Simulation summary

* the aqueous oxidation of the Ga-Sb bond of Ga(OH)2(H2O)-SbH2 (a cluster model of GaSb) by Br2, 3 further explicit waters, etchant at 1 mol/L: ωB97M-V/C-PCM//B3LYP-D4 (remark: this method missed its lab check; includes the metal's uptake of water; the metal may hold too few waters) ΔGRC relative to isolated reactants (T = 25 °C) 40.2 kJ/mol, ΔG of the product complex vs. separated reactants (25 °C) -261.1 kJ/mol
* breaking of the Ge-Si bond in a cluster model of SiGe, Ge(SiH₃)F₂-SiH₃, on reaction with F⁻ in the aqueous phase, extra explicit waters: 3, etchant: 1 M, mechanism: associative: ωB97M-V/SMD//B3LYP-D4 (remark: this method missed its lab check) ΔGRC relative to isolated reactants (T = 25 °C) 24.4 kJ/mol, Gibbs free energy of the first transition state (Ge-F bond formation) relative to the separated reactants at 25 °C 36.1 kJ/mol, ΔG(INT1, adduct) at 25 °C relative to separated reactants 5.7 kJ/mol, relative free energy of TS2 at 25 °C (Ge-O bond formation, separated reactants taken as zero) 63.4 kJ/mol, second-intermediate free energy referenced to the free reactants (adduct, 25 °C) 60.2 kJ/mol, ΔG‡ for Ge-Si bond cleavage via TS3 measured from the separated reactants at 25 °C 131.4 kJ/mol
* reaction in water in which HF, acting with acetic acid, cleaves the Si–Ge bond of a Si(GeH₃)(OH)₂-GeH₃ cluster used to model SiGe, 3 additional explicit water molecules, 1 M preassociated etchant, associative pathway: ωB97M-V/SMD//B3LYP-D4 (remark: this method missed its lab check) ΔGRC relative to isolated reactants (T = 25 °C) 20.9 kJ/mol, activation free energy ΔG‡ from the isolated reactants to TS1 at 25 °C (H transfer with formation of the Si-F bond) 49.3 kJ/mol, ΔG(INT1, adduct) at 25 °C relative to separated reactants 41.2 kJ/mol, Gibbs energy at 25 °C of the second transition state, where the silicon–germanium bond breaks, referenced to infinitely separated reactants 52.1 kJ/mol, free energy of intermediate 2, with the bond cleaved and a new group on the centre, relative to the isolated reactants at 25 °C 35.9 kJ/mol, G(TS3, 2 H transfers) − ΣG(isolated reactants) at 25 °C 38.4 kJ/mol
* F⁻-induced Si–Si bond scission in the silicon model cluster Si(SiH₃)F₂–SiH₃ in water, extra explicit waters: 3, etchant: 1 M, mechanism: associative: PBE0-D3(BJ)/SMD//B3LYP-D4 (remark: this method missed its lab check) ΔGRC relative to isolated reactants (T = 25 °C) 33.5 kJ/mol, ΔG(INT1, adduct) at 25 °C relative to separated reactants -1.8 kJ/mol, free energy of intermediate 2, with the bond cleaved and a new group on the centre, relative to the isolated reactants at 25 °C 56.4 kJ/mol, ΔG(25 °C) for separated reactants → TS3 (H transfer accompanying Si–O formation) 58.1 kJ/mol, ΔG of the product complex vs. separated reactants (25 °C) -100.9 kJ/mol
* hydrolytic scission of the Si–C bond of Si(OH)₃–CH₃, a molecular model of low-k organosilicate glass, promoted by ethylenediamine (EDA) in water, extra explicit waters: 3, etchant: 1 M, mechanism: associative: ωB97M-V/SMD//B3LYP-D4 (remark: this method missed its lab check) ΔGRC relative to isolated reactants (T = 25 °C) 11.9 kJ/mol, activation free energy ΔG‡ from the isolated reactants to TS1 at 25 °C (H transfer with formation of the Si-O bond) 62.4 kJ/mol, Gibbs energy of the addition intermediate at 25 °C measured from the isolated reactants 56.2 kJ/mol, free energy of the second transition state (Si–C bond breaking and hydrogen transfer) relative to the isolated reactants at 25 °C 153.5 kJ/mol, ΔG of the product complex vs. separated reactants (25 °C) -86.3 kJ/mol
* aqueous cleavage of the Si-O bond of Si(CH2NH2)(OH)2-OSiH3 (a cluster model of a low-k film or a silane's monolayer) by F⁻, extra explicit waters: 3, etchant: 1 M, mechanism: associative: PBE0-D3(BJ)/SMD//B3LYP-D4 (remark: this method missed its lab check) ΔGRC relative to isolated reactants (T = 25 °C) -12.2 kJ/mol, Gibbs free energy of the first transition state (Si-F bond formation) relative to the separated reactants at 25 °C 18.5 kJ/mol, Gibbs energy of the addition intermediate at 25 °C measured from the isolated reactants 11.0 kJ/mol, Gibbs energy at 25 °C of the second transition state, where the silicon–oxygen bond breaks, referenced to infinitely separated reactants 38.3 kJ/mol, ΔG of the product complex vs. separated reactants (25 °C) -0.7 kJ/mol
* aqueous Ge–N bond cleavage by H2O in Ge(OH)₃-NH₂ (oxidized Ge nitride surface cluster), 3 additional explicit water molecules, pure water, associative mechanism: r2SCAN-D4/SMD//B3LYP-D4 (remark: this method missed its lab check) ΔGRC relative to isolated reactants (T = 25 °C) 1.6 kJ/mol, G_rel of the 1st TS (Ge–O formation with 2-fold H transfer, 25 °C, separated reactants as reference) 21.6 kJ/mol, Gibbs energy of the addition intermediate at 25 °C measured from the isolated reactants -25.6 kJ/mol, Gibbs energy at 25 °C of the second transition state, where the germanium–nitrogen bond breaks, referenced to infinitely separated reactants -1.9 kJ/mol, ΔG of the product complex vs. separated reactants (25 °C) -25.1 kJ/mol
* combined attack of HF and H₃O⁺ on SiF₃–OB(OH)₂ with Si–O bond rupture in water (molecular model of borosilicate glass), 3 additional explicit water molecules, 1 M preassociated etchant, associative pathway: PBE0-D3(BJ)/SMD//B3LYP-D4 (remark: this method missed its lab check) ΔGRC relative to isolated reactants (T = 25 °C) 30.9 kJ/mol, activation free energy ΔG‡ from the isolated reactants to TS1 at 25 °C (H transfer with formation of the Si-F bond) 50.7 kJ/mol, ΔG(INT1, adduct) at 25 °C relative to separated reactants 15.7 kJ/mol, second-intermediate free energy referenced to the free reactants (adduct, 25 °C) 25.6 kJ/mol, ΔG‡ for Si-O bond cleavage via TS3 measured from the separated reactants at 25 °C 29.6 kJ/mol, ΔG of the product complex vs. separated reactants (25 °C) 18.7 kJ/mol
* water attack on the SiN_x model cluster SiF₃-N(SiH₃)₂ in the aqueous phase with rupture of the Si–N bond, 3 additional explicit water molecules, pure water, associative mechanism: PBE0-D3(BJ)/SMD//B3LYP-D4 (remark: this method missed its lab check) ΔGRC relative to isolated reactants (T = 25 °C) 29.7 kJ/mol, ΔG(INT1, adduct) at 25 °C relative to separated reactants 4.7 kJ/mol, ΔG‡(TS2, H transfer) measured from the separated reactants at 25 °C 27.9 kJ/mol, second-intermediate free energy referenced to the free reactants (adduct, 25 °C) 3.6 kJ/mol, ΔG‡ for Si-N bond cleavage via TS3 measured from the separated reactants at 25 °C 14.4 kJ/mol, ΔG of the product complex vs. separated reactants (25 °C) -20.1 kJ/mol
* the aqueous cleavage of the Si-Si bond of Si(OH)3-SiH3 (a cluster model of silicon) by HF, 1 further explicit water, etchant at 1 mol/L, associative path: r2SCAN-D4/SMD//B3LYP-D4 (remark: this method missed its lab check) ΔGRC relative to isolated reactants (T = 25 °C) 13.0 kJ/mol, G_rel of the 1st TS (Si–F formation with 2-fold H transfer, 25 °C, separated reactants as reference) 69.4 kJ/mol, Gibbs energy of the addition intermediate at 25 °C measured from the isolated reactants 15.6 kJ/mol, ΔG(TS2) vs. separated reactants (Si-Si breaks, H transfer, 25 °C) 92.1 kJ/mol, ΔG of the product complex vs. separated reactants (25 °C) -112.3 kJ/mol
* the aqueous cleavage of the Si-O bond of Si(OSiH3)2F-OSiH3 (a cluster model of SiO2) by water (helped by F⁻), 3 further explicit waters, etchant at 1 mol/L, associative path: PBE0-D3(BJ)/SMD//B3LYP-D4 (remark: this method missed its lab check) ΔGRC relative to isolated reactants (T = 25 °C) 27.2 kJ/mol, Gibbs free energy of the first transition state (Si-O bond formation) relative to the separated reactants at 25 °C 53.2 kJ/mol, ΔG(INT1, adduct) at 25 °C relative to separated reactants 39.7 kJ/mol, free energy of the second transition state (2 hydrogen transfers) with respect to the isolated reactants at 25 °C 45.9 kJ/mol, second-intermediate free energy referenced to the free reactants (adduct, 25 °C) 37.4 kJ/mol, ΔG‡ for Si-O cleavage with H transfer via TS3 measured from the separated reactants at 25 °C 48.4 kJ/mol
* cleavage of the Al–O bond by aqueous OH⁻ in the Al(OH)₂(H₂O)-OAl(OH)₂(H₂O) cluster model of Al₂O₃, with 3 extra water molecules treated explicitly, 1 mol L⁻¹ etchant, via hydrolysis: ωB97M-V/SMD//B3LYP-D4 (remark: this method missed its lab check; includes the metal's uptake of water; the metal may hold too few waters; forms with a further bridge, which can be much lower, were left out) ΔGRC relative to isolated reactants (T = 25 °C) -61.3 kJ/mol, G(TS) − ΣG(isolated reactants) for Al–O bond cleavage at 25 °C -32.4 kJ/mol, ΔG of the product complex vs. separated reactants (25 °C) -47.8 kJ/mol
* rupture of the Si–N bond of Si(NH₂)₃-NHSiH₃ (a model cluster for silicon nitride) by a water molecule with the aid of the F⁻ anion in aqueous solution, extra explicit waters: 3, etchant: 1 M, mechanism: associative: ωB97M-V/SMD//B3LYP-D4 (remark: this method missed its lab check) ΔGRC relative to isolated reactants (T = 25 °C) 22.9 kJ/mol, G_rel of the 1st TS (Si–O formation with 2-fold H transfer, 25 °C, separated reactants as reference) 89.0 kJ/mol, ΔG(INT1, adduct) at 25 °C relative to separated reactants 19.6 kJ/mol, ΔG‡(TS2, H transfer) measured from the separated reactants at 25 °C 57.5 kJ/mol, second-intermediate free energy referenced to the free reactants (adduct, 25 °C) 55.5 kJ/mol, Gibbs free energy of the third intermediate (adduct) relative to the separated reactants at 25 °C 46.5 kJ/mol
* H₃O⁺-promoted hydrolysis of the Si–N bond of the Si3N4 model cluster Si(NH₂)(OH)₂-NH₂ in water, extra explicit waters: 3, etchant: 1 M, mechanism: associative: PBE0-D3(BJ)/SMD//B3LYP-D4 (remark: this method missed its lab check) ΔGRC relative to isolated reactants (T = 25 °C) -24.3 kJ/mol, Gibbs free energy of the first transition state (Si-O bond formation) relative to the separated reactants at 25 °C 0.0 kJ/mol, ΔG(INT1, adduct) at 25 °C relative to separated reactants -21.7 kJ/mol, second-intermediate free energy referenced to the free reactants (adduct, 25 °C) -7.4 kJ/mol, Gibbs free energy of the third intermediate (adduct) relative to the separated reactants at 25 °C -73.9 kJ/mol, ΔG(TS4) vs. separated reactants (Si–N cleavage, 25 °C) -41.0 kJ/mol
* wet-etch step in which aqueous HF cleaves the Ge-H bond of SiGe (modeled as the cluster GeH(SiH₃)F-H), extra explicit waters: 3, etchant: 1 M, mechanism: associative: ωB97M-V/C-PCM//B3LYP-D4 (remark: this method missed its lab check) ΔGRC relative to isolated reactants (T = 25 °C) 24.1 kJ/mol, Gibbs energy of the addition intermediate at 25 °C measured from the isolated reactants 53.0 kJ/mol, Gibbs free energy of TS2 (Ge–H cleavage and 2 H transfers) relative to the separated reactants at 25 °C 131.6 kJ/mol, ΔG of the product complex vs. separated reactants (25 °C) -7.5 kJ/mol
* Zr–N bond breaking by HF₂⁻(aq) in the Zr(OH)₃-NH₂ cluster model of an oxidized Zr nitride surface, microsolvated by 3 extra waters, 1 mol/L etchant, metal binds the entering ligand first: LC-ωPBE-D3(BJ)/SMD//B3LYP-D4 (remark: this method missed its lab check; includes the metal's uptake of water; the metal may hold too few waters) ΔGRC relative to isolated reactants (T = 25 °C) -91.9 kJ/mol, Gibbs free energy of the first transition state (Zr-F bond formation) relative to the separated reactants at 25 °C -56.1 kJ/mol, relative free energy ΔG of IM1 at 25 °C (bond still intact, new ligand other than water at the metal centre, separated reactants taken as zero) -128.5 kJ/mol, relative free energy of TS2 at 25 °C (Zr-F bond formation, separated reactants taken as zero) -96.8 kJ/mol, relative Gibbs energy ΔG of INT2 (bond uncleaved, incoming non-water group bound to the metal, 25 °C, separated reactants as zero) -155.7 kJ/mol, ΔG‡ for Zr-N bond cleavage via TS3 measured from the separated reactants at 25 °C -108.9 kJ/mol
* breaking of the Ge-Si bond in a cluster model of SiGe, Ge(GeH₃)₂(OH)-SiH₃, on reaction with F⁻ in the aqueous phase, with 3 extra water molecules treated explicitly, 1 mol L⁻¹ etchant, direct pathway involving no adduct: r2SCAN-D4/SMD//B3LYP-D4 (remark: this method missed its lab check) ΔGRC relative to isolated reactants (T = 25 °C) 21.5 kJ/mol, Gibbs energy with respect to the infinitely separated reactants of the intermediate with the bond cleaved and a new group attached to the centre at 25 °C 131.0 kJ/mol, ΔG‡(TS2, H transfer) measured from the separated reactants at 25 °C 126.1 kJ/mol, ΔG of the product complex vs. separated reactants (25 °C) 38.1 kJ/mol
* the aqueous cleavage of the Zn-O bond of Zn(OH)(H2O)2-OZn(OH)(H2O)2 (a cluster model of an oxide of In, Ga, Zn or Sn, such as IGZO or ITO) by HF2⁻ with NH4⁺, 3 further explicit waters, etchant at 1 mol/L, its parts already together, a path on which the metal first binds the new group: LC-ωPBE-D3(BJ)/SMD//B3LYP-D4 (remark: this method missed its lab check; includes the metal's uptake of water; the metal may hold too few waters; forms with a further bridge, which can be much lower, were left out) ΔGRC relative to isolated reactants (T = 25 °C) -33.9 kJ/mol, Gibbs free energy of the first transition state (Zn-F bond formation) relative to the separated reactants at 25 °C -14.0 kJ/mol, G(intermediate) − G(separated reactants) at 25 °C (bond intact, new non-aqua ligand on the metal) -40.9 kJ/mol, Gibbs energy at 25 °C of the second transition state, where the zinc–oxygen bond breaks, referenced to infinitely separated reactants -4.3 kJ/mol, ΔG of the product complex vs. separated reactants (25 °C) -20.3 kJ/mol
* acidic Mo–O hydrolysis (cluster: MoO₂(OH)-OMoO₂OH, model for: MoO₃, etchant: aq. H₃O⁺), with 3 extra water molecules treated explicitly, 1 mol L⁻¹ etchant, via hydrolysis: ωB97M-V/SMD//B3LYP-D4 (remark: this method missed its lab check; probably too high, as the hydronium must stay beside the bond; includes the metal's uptake of water; the metal may hold too few waters; forms with a further bridge, which can be much lower, were left out) ΔGRC relative to isolated reactants (T = 25 °C) 37.4 kJ/mol, ΔG of the product complex vs. separated reactants (25 °C) 59.8 kJ/mol
* the aqueous cleavage of the Si-N bond of SiF3-NHSiH3 (a cluster model of silicon nitride) by acid hydrolysis with H3O⁺, 3 further explicit waters, etchant at 1 mol/L, associative path: r2SCAN-D4/SMD//B3LYP-D4 (remark: this method missed its lab check; probably too high, as the hydronium must stay beside the bond) ΔGRC relative to isolated reactants (T = 25 °C) 33.4 kJ/mol, Gibbs free energy of the first transition state (Si-O bond formation) relative to the separated reactants at 25 °C 49.0 kJ/mol, ΔG(INT1, adduct) at 25 °C relative to separated reactants 41.8 kJ/mol, free energy of the second transition state (2 hydrogen transfers) with respect to the isolated reactants at 25 °C 40.9 kJ/mol, ΔG of the product complex vs. separated reactants (25 °C) -29.4 kJ/mol
* aqueous cleavage of the Si-O bond of Si(CH3)3-OSiH3 (a cluster model of a low-k organosilicate) by HO2⁻ (keeping its O-O bond), extra explicit waters: 3, etchant: 1 M, mechanism: associative: LC-ωPBE-D3(BJ)/SMD//B3LYP-D4 (remark: this method missed its lab check) ΔGRC relative to isolated reactants (T = 25 °C) 20.8 kJ/mol, Gibbs free energy of the first transition state (Si-O bond formation) relative to the separated reactants at 25 °C 62.4 kJ/mol, Gibbs energy of the addition intermediate at 25 °C measured from the isolated reactants 57.8 kJ/mol, Gibbs energy at 25 °C of the second transition state, where the silicon–oxygen bond breaks, referenced to infinitely separated reactants 68.1 kJ/mol, ΔG of the product complex vs. separated reactants (25 °C) 19.8 kJ/mol
* joint attack of aqueous HF and H₃O⁺ on cluster-modeled low-k organosilicate (Si(CH₃)₂(OH)-OH) with Si-O bond rupture, 3 additional explicit water molecules, 1 M preassociated etchant, direct pathway without adduct formation: LC-ωPBE-D3(BJ)/SMD//B3LYP-D4 (remark: this method missed its lab check) ΔGRC relative to isolated reactants (T = 25 °C) 13.2 kJ/mol, Gibbs free energy of the transition state (Si–F formation, Si–O cleavage, 3 H transfers) relative to the separated reactants at 25 °C 62.1 kJ/mol, ΔG of the product complex vs. separated reactants (25 °C) -9.8 kJ/mol
* aqueous oxidation of the Si-P bond of SiH2(OH)-PH2 (a cluster model of phosphorus-doped silicon) by H2O2, explicit solvation by 3 extra waters, 1 molar etchant, oxidation in more than one elementary step: ωB97M-V/SMD//B3LYP-D4 (remark: this method missed its lab check) ΔGRC relative to isolated reactants (T = 25 °C) 27.2 kJ/mol, ΔG(INT1, adduct) at 25 °C relative to separated reactants 79.5 kJ/mol, ΔG‡(TS2, H transfer) measured from the separated reactants at 25 °C 87.1 kJ/mol, second-intermediate free energy referenced to the free reactants (adduct, 25 °C) 43.6 kJ/mol, Gibbs energy of the third transition state relative to the separated reactants (P-O forms, Si-P breaks, O-O breaks and 2 H transfers, 25 °C) 106.1 kJ/mol, ΔG of the product complex vs. separated reactants (25 °C) -396.5 kJ/mol
* the aqueous cleavage of the Si-O bond of Si(OH)2F-OSi(OH)3 (a cluster model of SiO2) by OH⁻, 4 further explicit waters, etchant at 1 mol/L, associative path: ωB97M-V/SMD//B3LYP-D4 (remark: this method missed its lab check) ΔGRC relative to isolated reactants (T = 25 °C) -37.5 kJ/mol, activation free energy ΔG‡ from the isolated reactants to TS1 at 25 °C (H transfer with formation of the Si-O bond) -12.7 kJ/mol, Gibbs energy of the addition intermediate at 25 °C measured from the isolated reactants -42.8 kJ/mol, Gibbs energy at 25 °C of the second transition state, where the silicon–oxygen bond breaks, referenced to infinitely separated reactants -6.8 kJ/mol, ΔG of the product complex vs. separated reactants (25 °C) -29.7 kJ/mol
* wet-etch step in which H₃PO₄ and H₃O⁺ in water jointly break the Si-O bond of the SiO₂ cluster model Si(OSiH₃)₂F-OSiH₃, 3 additional explicit water molecules, 1 M preassociated etchant, associative pathway: r2SCAN-D4/SMD//B3LYP-D4 (remark: this method missed its lab check) ΔGRC relative to isolated reactants (T = 25 °C) 21.0 kJ/mol, Gibbs free energy of the first transition state (Si-O bond formation) relative to the separated reactants at 25 °C 56.7 kJ/mol, ΔG(INT1, adduct) at 25 °C relative to separated reactants 43.8 kJ/mol, second-intermediate free energy referenced to the free reactants (adduct, 25 °C) 55.8 kJ/mol, ΔG‡ for Si-O bond cleavage via TS3 measured from the separated reactants at 25 °C 60.5 kJ/mol, ΔG of the product complex vs. separated reactants (25 °C) 33.3 kJ/mol
* cleavage of the Ga–O bond by aqueous OH⁻ in the Ga(OH)F(H₂O)-OGa(OH)₂(H₂O) cluster model of Ga₂O₃, with 3 extra water molecules treated explicitly, 1 mol L⁻¹ etchant, via hydrolysis: PBE0-D3(BJ)/SMD//B3LYP-D4 (remark: this method missed its lab check; includes the metal's uptake of water; the metal may hold too few waters; forms with a further bridge, which can be much lower, were left out) ΔGRC relative to isolated reactants (T = 25 °C) -59.0 kJ/mol, G(TS) − ΣG(isolated reactants) for Ga–O bond cleavage at 25 °C -33.4 kJ/mol, ΔG of the product complex vs. separated reactants (25 °C) -47.2 kJ/mol
* aqueous cleavage of the Ti-N bond of Ti(OOH)(OH)2-NHTi(OH)3 (a cluster model of titanium nitride in peroxide) by H2O2 (keeping its O-O bond), microsolvated by 3 extra waters, 1 mol/L etchant, metal binds the entering ligand first: ωB97M-V/SMD//B3LYP-D4 (remark: this method missed its lab check; includes the metal's uptake of water; the metal may hold too few waters; forms with a further bridge, which can be much lower, were left out) ΔGRC relative to isolated reactants (T = 25 °C) 13.6 kJ/mol, Gibbs free energy of the first transition state (Ti-O bond formation) relative to the separated reactants at 25 °C 23.5 kJ/mol, G(intermediate) − G(separated reactants) at 25 °C (bond intact, new non-aqua ligand on the metal) 5.3 kJ/mol, Gibbs energy at 25 °C of the second transition state, where the titanium–nitrogen bond breaks, referenced to infinitely separated reactants 54.2 kJ/mol, ΔG of the product complex vs. separated reactants (25 °C) -59.7 kJ/mol
* aqueous cleavage of the Si-Si bond of SiH2-SiH2 in the ring SiH2(SiH2)3 (a cluster model of amorphous silicon) by water, direct reaction in pure water with 3 more waters included explicitly, no intermediate adduct: DLPNO-CCSD(T)/CBS//B3LYP-D4 plus ωB97M-V/SMD solvation (remark: this method missed its lab check) ΔGRC relative to isolated reactants (T = 25 °C) 25.0 kJ/mol, ΔG‡ relative to separated reactants at 25 °C (TS1: Si–O forming, Si–Si breaking, H transfer) 103.4 kJ/mol, Gibbs energy with respect to the infinitely separated reactants of the intermediate with the bond cleaved and a new group attached to the centre at 25 °C 71.1 kJ/mol, free energy of the second transition state (2 hydrogen transfers) with respect to the isolated reactants at 25 °C 76.7 kJ/mol, ΔG of the product complex vs. separated reactants (25 °C) -87.0 kJ/mol
* cleavage of the Sn–O bond by aqueous OH⁻ in the Sn(OH)₃-OSn(OH)₃ cluster model of SnO₂, with 3 extra water molecules treated explicitly, 1 mol L⁻¹ etchant, via hydrolysis: PBE0-D3(BJ)/SMD//B3LYP-D4 (remark: this method missed its lab check; includes the metal's uptake of water; the metal may hold too few waters; forms with a further bridge, which can be much lower, were left out) ΔGRC relative to isolated reactants (T = 25 °C) -110.9 kJ/mol, G(TS) − ΣG(isolated reactants) for Sn–O bond cleavage at 25 °C -72.0 kJ/mol, ΔG of the product complex vs. separated reactants (25 °C) -81.5 kJ/mol
* oxidation reaction of Si(GeH₃)(OH)₂-GeH₃ (cluster representation of SiGe) at its Si–Ge bond with the aqueous H₂O₂/F⁻ system, 3 additional explicit water molecules, 1 M preassociated etchant, stepwise oxidation: LC-ωPBE-D3(BJ)/SMD//B3LYP-D4 (remark: this method missed its lab check) ΔGRC relative to isolated reactants (T = 25 °C) 8.0 kJ/mol, Gibbs free energy of the first transition state (Si-F bond formation) relative to the separated reactants at 25 °C 35.9 kJ/mol, ΔG(INT1, adduct) at 25 °C relative to separated reactants 24.2 kJ/mol, free energy of intermediate 2, with the bond cleaved and a new group on the centre, relative to the isolated reactants at 25 °C 21.3 kJ/mol, Gibbs energy of the third transition state relative to the separated reactants (Ge-O forms, O-O breaks and 2 H transfers, 25 °C) 91.1 kJ/mol, ΔG of the product complex vs. separated reactants (25 °C) -448.1 kJ/mol
* the aqueous cleavage of the Si-N bond of SiF3-N(SiH3)2 (a cluster model of silicon nitride) by H3PO4, 3 further explicit waters, etchant at 1 mol/L, associative path: DLPNO-CCSD(T)/CBS//B3LYP-D4 plus ωB97M-V/SMD solvation (remark: this method missed its lab check) ΔGRC relative to isolated reactants (T = 25 °C) 38.2 kJ/mol, Gibbs free energy of the first transition state (Si-O bond formation) relative to the separated reactants at 25 °C 40.5 kJ/mol, ΔG(INT1, adduct) at 25 °C relative to separated reactants 29.4 kJ/mol, ΔG‡(TS2, H transfer) measured from the separated reactants at 25 °C 60.4 kJ/mol, second-intermediate free energy referenced to the free reactants (adduct, 25 °C) 25.1 kJ/mol, ΔG‡ for Si-N bond cleavage via TS3 measured from the separated reactants at 25 °C 38.6 kJ/mol
* attack of water on Si(OH)₃-OAl(OH)₂(H₂O) (a cluster representing aluminum silicate) that breaks the Si–O bond in aqueous solution, 3 additional explicit water molecules, pure water, associative mechanism: LC-ωPBE-D3(BJ)/SMD//B3LYP-D4 (remark: this method missed its lab check; includes the metal's uptake of water; the metal may hold too few waters; forms with a further bridge, which can be much lower, were left out) ΔGRC relative to isolated reactants (T = 25 °C) -17.4 kJ/mol, activation free energy ΔG‡ from the isolated reactants to TS1 at 25 °C (H transfer with formation of the Si-O bond) 56.6 kJ/mol, ΔG(INT1, adduct) at 25 °C relative to separated reactants 53.1 kJ/mol, free energy of the second transition state (2 hydrogen transfers) with respect to the isolated reactants at 25 °C 61.7 kJ/mol, second-intermediate free energy referenced to the free reactants (adduct, 25 °C) 43.0 kJ/mol, ΔG‡ for Si-O bond cleavage via TS3 measured from the separated reactants at 25 °C 48.7 kJ/mol